r²SCAN on r²SCAN+rVV10 geometries run on hydroxylated monoclinic ZrO2(-111), with 4.5 bridging OH per nm², intact adsorbed Hf(MeCp)2Me(OMe), coverage 0.75 per nm² finished: adsorption-induced vacuum level shift ΔE_vac (relative to the surface without adsorbate) = -0.43 eV
r²SCAN+rVV10 run on Lu-doped polar orthorhombic ZrO2 (Pca2₁) with Lu on 6.25% of cation sites and charge-compensating vacancies on 1.56% of O sites, film orientation (001), biaxial strain -2%, one Zr30Lu2O63 SQS, switching path: uniform, via tetragonal finished: mean anion displacement between the two polarization states, relative to the cations = 0.564 Å, path-averaged effective charge of an anion = -2.05 e
PBEsol run on a (111) superlattice of rock-salt MgO and ZnO, 2 and 2 cation planes in turn, stress-free (remark: not checked against measurements) finished: formation energy from 0.5 MgO (rock salt) + 0.5 ZnO (wurtzite) = 109.6 meV per formula unit
r2SCAN run on amorphous In-Ga-Zn oxide (In:Ga:Zn = 1:3:6), O atom (bonded to 1 Ga and 2 Zn; to 1 Ga and 3 Zn without the defect; 1.76 Å from the defect) at interstitial H (charge +1; as a hydroxyl; nearest metals Zn at 2.2 Å, Zn at 2.4 Å, Ga at 2.4 Å, In at 2.7 Å and Zn at 2.8 Å) (remark: not checked against measurements; a learned potential made the glass; without the cell's charged background, about 0.2 eV higher per unit of positive charge; with the core hole its sign may differ) finished: initial-state O 1s binding energy relative to the average for oxygen in the defect-free film = 0.04 eV, O 1s binding energy shift in the initial-state approximation, relative to the same atom without the defect = -0.02 eV
r2SCAN run on amorphous mixed oxide of indium, gallium and zinc in the atomic proportions 3:2:1, In atom (bonded to 5 O at 2.07 to 2.30 Å) (the 3rd highest in coupling of 3 such), pristine, quenched model 3 (remark: such values missed their lab check, which had only other elements; a learned potential made the glass) finished: ¹¹⁵In quadrupolar coupling constant C_Q = -269 MHz, quadrupole asymmetry parameter η = 0.68
r2SCAN run on non-crystalline In-Ga oxide of metal composition In:Ga = 2:1, O atom (bonded to 3 In and 1 Ga; 3.21 Å from the defect) at interstitial H (charge +1; as a hydroxyl; nearest metals Ga at 2.4 Å, In at 2.6 Å, Ga at 2.7 Å, In at 2.7 Å and Ga at 2.8 Å) (remark: not checked against measurements; a learned potential made the glass; without the cell's charged background, about 0.2 eV higher per unit of positive charge; with the core hole its sign may differ) finished: initial-state O 1s binding energy relative to the average for oxygen in the defect-free film = 0.28 eV, O 1s binding energy shift in the initial-state approximation, relative to the same atom without the defect = 0.10 eV
harmonic transition-state theory on r²SCAN+rVV10//rev-vdW-DF2 run on the reaction N2H4* → NH2NH* + H* on Ir(211) precovered with 1.6 (MeCp) per nm², 1.82 nm² cell (remark: the same calculation in rev-vdW-DF2 missed its lab check on clean surfaces' barriers) finished: log10(k_f/s⁻¹) at 200 °C = 8.6, log10(k_f/s⁻¹) at 300 °C = 9.4, log10(k_f/s⁻¹) at 400 °C = 9.9, log₁₀(k_−1/s⁻¹), reverse step, per site with θ = 1 for each reacting adsorbate, T = 300 °C = 1.3
HSE06 on r²SCAN geometries run on amorphous Ga-Zn oxide (Ga:Zn = 2:1), Zn atom (bonded to 4 O at 1.93 to 2.09 Å), defect-free, quenched sample 5 (remark: such values missed their lab check; a learned potential made the glass) finished: ⁶⁷Zn C_Q = 24.0 MHz